First-principles data

Compound	Space group	Theory	Result
orthorhombic Bi<sub>2</sub>CuScSe<sub>5</sub>	#36	r2SCAN+rVV10	shortest Cu–Se bond length 2.39 Å; shortest Sc–Se bond length 2.67 Å; shortest Bi–Se bond length 2.74 Å
orthorhombic SrCu<sub>2</sub>O<sub>3</sub>	#65	r2SCAN	shear modulus of elasticity 52.2 GPa; Young's modulus E 135 GPa; negative ratio of transverse to axial strain 0.29; mass density 5.51 g/cm^3; K 89.6 GPa; universal anisotropic index 3.3
MnSiO<sub>3</sub> clinopyroxene	-	r2SCAN+U	elastic constant C<sub>44</sub> 56.7 GPa; elastic constant C<sub>55</sub> 67.0 GPa; elastic constant C<sub>66</sub> 55.7 GPa; elastic constant C<sub>15</sub> -25.9 GPa; elastic constant C<sub>25</sub> -13.1 GPa; elastic constant C<sub>35</sub> -43.3 GPa
CaCoZn11	C2/m	r2SCAN	⟨q<sub>Bader</sub>⟩(Ca) 1.35 e; ⟨q<sub>Bader</sub>⟩(Co) -0.30 e; ⟨q<sub>Bader</sub>⟩(Zn) -0.10 e